DFT results

* reaction Mo(CH2CHCH2)Cp(CO)2* + H* → MoCp(CO)2* + CH3CHCH2* on Mo(321) precovered with 10.8 H per nm², simulation cell of 1.67 nm² in the surface plane: harmonic transition-state theory on r2SCAN+rVV10//rev-vdW-DF2 (remark: the same calculation in rev-vdW-DF2 missed its lab check on clean surfaces' barriers; an adsorbate's ring lies on the surface, and has nearly left its metal; the barrier may be too low, as DFT didn't follow the whole path; may be too fast, as any rise to the separated fragments isn't counted) log10 of the forward rate constant in s⁻¹ (200 °C, per site at unit coverages) 1.6, log10 of the forward rate constant in s⁻¹ (300 °C, per site at unit coverages) 3.8, log10 of the forward rate constant in s⁻¹ (400 °C, per site at unit coverages) 5.3
* amorphous SiO2 with a surface OH density of 4.1 nm⁻², reaction (O)2Si(SiCl3)Cl* + H2O → (O)2Si(SiCl3)(OH)* + HCl (co-reactant's ligand exchange; following O-H* + Si2Cl6 → O-Si(SiCl3)Cl2* + HCl and then O-H* + O-Si(SiCl3)Cl2* → (O)2Si(SiCl3)Cl* + HCl; the grafted Si is bonded to two O of the surface; SiCl3 = trichlorosilyl), periodic cell with a 1.45 nm² cross section: r2SCAN+rVV10 (remark: one patch of a glass that a learned potential made; so low a frequency is only rough) lower bound on the transition state's imaginary frequency 79 cm-1
* Si(100)-(2×1), with one H on each dimer atom, band of the bend of CH bonded to two C (mixed with the C-C stretch of CH bonded to two C; the 2nd highest in wavenumber of 7 such; one mode per cell) at the reacting site after the step Si-H* + CoCp2 → Si-C5H5* + CoH(C5H5), 1.2 nm² cell: rev-vdW-DF2 (remark: not checked against measurements; the product may have lower forms) infrared intensity (per cell, field normal to the surface) 0.0 km/mol
* one Ca atom on suspended single-layer 1H-MoSe2 with a vacancy cluster of one Mo plus three nearest-neighbour Se atoms, cut from the top face, adatom arriving from the upper side, at its relaxed position: r2SCAN+rVV10 Bader charge of Ca 1.41 e, Hirshfeld moment of Ca 0.00 μB, net spin moment 0.0 μB, shortest Ca-Se distance 2.71 Å, shortest Ca-Mo distance 3.13 Å